{"formula": "NiCs2IClBr2", "sg": "Pm", "xc": "r2SCAN+rVV10", "remark": "doubtful", "conduction-band effective mass [m_e]": 1.19}
{"formula": "SrCu2GeS4", "sg": "I-42m", "xc": "DFT (r2SCAN)", "photon energy at which the absorption coefficient reaches 10 μm⁻¹ [eV]": 2.260, "R at 589 nm [%]": 28.61, "n(589 nm)": 3.289, "k (589 nm)": 0.179, "n(193 nm)": 2.304, "k (193 nm)": 1.437}
{"formula": "In4GaScP6", "sg": "Pmm2", "xc": "DFT (r2SCAN)", "formation energy from the elements [eV/atom]": -0.50}
{"formula": "In4Bi2Se9", "sg": "P-1", "xc": "MACE-MPA-0+D3(BJ) (machine-learned potential)", "remark": "without LO-TO splitting", "highest Γ-point phonon frequency [cm⁻¹]": 188}
{"formula": "BeTe", "sg": "F-43m", "case": "+2.4% uniaxial strain along [110]", "xc": "DFT-PBEsol", "hole effective mass m_h* harmonically averaged over directions [m_e]": 0.279, "total energy per atom referenced to zero strain [meV/atom]": 3.751, "uniaxial normal stress (compression negative) [GPa]": 2.357}
{"formula": "Au4PtCr3", "sg": "P2/m", "case": "under uniaxial strain of -1.2% in the [100] direction", "xc": "DFT-PBEsol", "distance from platinum to the furthest atom in its first coordination sphere [Å]": 2.836, "⟨ε_⊥⟩ [%]": 0.487}
{"formula": "PtSnMoS6", "sg": "P3m1", "xc": "r2SCAN+rVV10", "volume per atom [Å³ per atom]": 20.0}
{"formula": "silicon monotelluride", "sg": "P63mc", "xc": "DFT (LDA)", "volume per atom [Å³ per atom]": 29.1}